Simulation summary

Within r2SCAN meta-GGA, Gd3Ag3GeSi2 (P-62m) is found to have an electronic density of states at the Fermi level N(EF) of 0.097 per eV per atom. Within r2SCAN meta-GGA, Zr2Ti4Co3C3 (zirconium titanium cobalt carbide) (C2/c) is found to have a Zr 4d partial density of states at the Fermi level per eV per Zr atom of 0.52, a Ti 3d partial density of states at the Fermi level per eV per Ti atom of 0.47, a Co 3d partial density of states at the Fermi level per eV per Co atom of 0.85 and a C 2p partial density of states at the Fermi level per eV per C atom of 0.063. Within r2SCAN meta-GGA, intermetallic Y6Ga2Al (Immm) is found to have a n(Al 3p) per atom summed over filled states of 2.6 and an aluminum 3p band centre (filled states only, Fermi level at zero) of -1.61 eV. ordered Mg1.5Zn2.5Ag (P-1) was studied in r2SCAN meta-GGA, where its average QTAIM atomic volume of Mg equals 6.8 Å³, its average QTAIM atomic volume of Ag equals 27.7 Å³ and its average QTAIM atomic volume of Zn equals 18.2 Å³. Within r2SCAN meta-GGA, Ca2Ag12Ga5 (R-3m) is found to have an electronic density of states at the Fermi level N(EF) of 0.25 per eV per atom. Within r2SCAN+rVV10 shifted to the HSE06 gap, Tl2LaP2S7 (C2/m) is found to have a refractive index extrapolated to infinite wavelength of 2.42, an ion-clamped dielectric constant of 5.84, a refractive index n (λ = 589 nm) of 2.54, a Δn (long-wavelength limit) of 0.131, a birefringence at 589 nm of 0.150 and an Abbe number (νd) of 15. InIr2Te3 (indium iridium telluride) (P-3m1) was studied in r2SCAN+rVV10, where its shortest Ir–Te distance equals 2.61 Å and its shortest In–Ir distance equals 2.74 Å. Within r2SCAN+rVV10, C15H15F2NO3 (P-1) is found to have a calculated minimum direct band gap of 2.91 eV. Within r2SCAN meta-GGA, intermetallic HfFeIn5 (P4/mmm) is found to have a mean Bader charge on hafnium atoms of 1.18 e, a mean Bader charge on iron atoms of -0.07 e and a mean Bader charge on indium atoms of -0.22 e. Within r2SCAN meta-GGA, Ca2Rh5GaGe2 (calcium rhodium gallium germanide) (P4/mbm) is found to have a volume of 16.4 Å³/atom. Within r2SCAN meta-GGA, YAu3 (Fm-3m) is found to have a closest Au–Au contact distance of 2.96 Å and a shortest Y–Au distance of 2.96 Å. La2Mo3O12 (lanthanum molybdenum oxide) (P-421m) was studied in r2SCAN meta-GGA, where its CBM effective mass equals 2.70 m_e. Within r2SCAN meta-GGA, intermetallic CaAg4In2Ga (R-3m) is found to have a real part of the relative permittivity at 633 nm of -15 and an imaginary part of the relative permittivity at 633 nm of 19. RbCr5S8 (rubidium chromium sulfide) (C2/m) was studied in r2SCAN meta-GGA, where its energy separation to the next valence band of the same spin equals 0.09 eV. Within r2SCAN+rVV10, La2ScAs2 (lanthanum scandium arsenide) (P4/mbm) is found to have an absolute value of the nuclear quadrupole coupling constant of scandium of 4.05 MHz, a highest zero-field quadrupole resonance frequency of the Sc nuclei of 0.868 MHz, an electric field gradient Vzz at As of 3.41 ×10²¹ V/m², an As quadrupolar asymmetry parameter ηQ of 0.01, an absolute value of the nuclear quadrupole coupling constant of arsenic of 25.6 MHz and a highest zero-field quadrupole resonance frequency of the As nuclei of 12.8 MHz. intermetallic Zr3IrAu2Zn3 (P-62m) was studied in r2SCAN meta-GGA, where its formation enthalpy equals -0.55 eV per atom. Ta4InSnC2 (tantalum indium tin carbide) (P-6m2) was studied in r2SCAN meta-GGA, where its intraband plasma frequency equals 4.90 eV, its RMS Fermi velocity equals 6.05 ×10⁵ m/s, its resistivity–mean free path product (ρλ) equals 13.6 ×10⁻¹⁶ Ω m², its minimum plasma energy ħω_p equals 2.03 eV, its maximum plasma energy ħω_p equals 5.82 eV and its electrical resistivity times electron mean free path (ρ·λ) for transport along the best axis equals 9.80 ×10⁻¹⁶ Ω m². Within r2SCAN+rVV10, Sr2AgSb (Fm-3m) is found to have an elastic constant C11 of 78.6 GPa, an elastic constant C12 of 18.1 GPa and an elastic constant C44 of 22.6 GPa. Within r2SCAN meta-GGA, MnFeCrSe4 (P4122) is found to have a n(Mn 3d) per atom summed over filled states of 5.3, a manganese 3d band centre (filled states only, Fermi level at zero) of -3.39 eV, a n(Fe 3d) per atom summed over filled states of 6.1, an iron 3d band centre (filled states only, Fermi level at zero) of -4.77 eV, a n(Cr 3d) per atom summed over filled states of 4.7 and a chromium 3d band centre (filled states only, Fermi level at zero) of -2.63 eV. intermetallic Ca4PdSn8 (Pmm2) was studied in r2SCAN meta-GGA, where its DOS(EF) (with SOC) equals 0.50 per eV per atom. Within r2SCAN meta-GGA, intermetallic Ca2Pt2Bi (C2/c) is found to have a R(450 nm) of 43 %, a R(550 nm) of 47 %, a R(633 nm) of 45 % and a R(650 nm) of 45 %. BaSrSiSe4 (P21/m) was studied in HSE06 hybrid DFT, where its calculated energy band gap equals 3.08 eV. Sr3TiGe2O9 (P-3m1) was studied in r2SCAN meta-GGA, where its energy spacing of the two uppermost valence bands equals 0.00 eV. NaLi2PuBr6 (R3) was studied in r2SCAN+rVV10, where its shortest Li–Br distance equals 2.67 Å, its shortest Pu–Br distance equals 2.87 Å and its shortest Na–Br distance equals 2.88 Å.